First-principles data

Task: estimate the r²SCAN on r²SCAN+rVV10 geometries result for a surface Ru atom (bonded to 9 Ru, and to 2 C of the adsorbate; 0.1 Å above the adsorbate-free surface's top heavy atom) beside reacted Ru(EtCp)2 (rearranged) on bare Ru(0001) slab (coverage 0.99 per nm²) (remark: other products may be lower).
Answer: ground-state QTAIM charge of Ru 0.09 e and Ru Bader charge (core-hole state, incl. hole charge) -0.21 e